When rhombohedral Al4C3 (uniaxial strain ε = +1% along [11-20]) is calculated with GGA-PBEsol, the strain energy per atom is 0.937 meV atom⁻¹ and the uniaxial tensile stress (negative in compression) is 2.736 GPa.
When Sr2SiS4 in Ama2 is calculated with r2SCAN meta-GGA (remark: without LO-TO splitting), the maximum zone-center phonon frequency (no LO-TO splitting) is 533 cm⁻¹.
We ran AM05 on HfNiTi2Si4 in Pm (remark: doubtful: it relaxed to a cell whose proportions differ from the given one's by over 8%) and found that its average DOS within approximately ±0.2 eV of the Fermi level is 0.581 states/eV per atom.
When ZrAg5 in Cmmm (in the ZrPd5 lattice) is calculated with HSE06 hybrid DFT, the lowest zone-center optical phonon frequency (negative if imaginary) is 132.1 cm⁻¹.